Computed values

MoIr (P6̄m2, hexagonal) by optB88-vdW -> resistivity–mean free path product in the basal plane 5.861 10⁻¹⁶ Ω m², ρ_0 × λ (∥ c) 5.595 10⁻¹⁶ Ω m²
BaAg3Si (I4mm) by HSE06 -> elastic stiffness constant C33 85.65 GPa, elastic stiffness constant C44 21.35 GPa, Poisson's ratio (Hill) 0.314, polycrystalline longitudinal elastic wave velocity v_l 3.560 km/s, speed of sound (shear waves, polycrystal) 1.853 km/s, elastic-constant Debye temperature T_D 215.2 K
V₃NbRu₂ (P4/mmm, tetragonal) by PBEsol -> elastic stiffness constant C33 377.6 GPa, elastic stiffness constant C44 64.49 GPa, Drude ħω_p (rms average over x, y and z) 4.335 eV, ab-plane unscreened plasma frequency 4.488 eV, Drude plasma energy ħω_p along the c axis 4.013 eV, bulk resistivity × MFP, directional mean 9.242 10⁻¹⁶ Ω m²
Rb₂ZrCl₂Br₄ (C2/m, monoclinic), uniaxial [010] strain of -1% by PBEsol -> average ε_∞ 3.520, direction-averaged n(0) 1.876
ordered CdS₀.₂₅Se₀.₇₅ (Pmn2₁, orthorhombic), 6 GPa by PET-OMAD-S (machine-learned potential) -> lowest zone-center optical phonon frequency (negative if imaginary) 10.51 cm^-1
ordered CsK₀.₅Rb₀.₅AuP (Pm, monoclinic) by r2SCAN -> orientationally averaged effective hole mass (harmonic average) 1.957 m₀, maximum phonon frequency at Γ (simulation cell) 300.4 cm^-1, ΔH_mix relative to Cs₃RbAu₂P₂ (Pm) and K₃RbAu₂P₂ (Pm) 11.74 meV per atom
In₄SnO₈ (C2/m, monoclinic), uniaxial [001] strain of -1.6% by r2SCAN -> computed minimum vertical band gap 1.721 eV
MgCu₂GeTe₄ (I4̄2m, tetragonal) by HSE06 -> computed minimum vertical band gap 1.011 eV, orientationally averaged effective hole mass (harmonic average) 0.218 m₀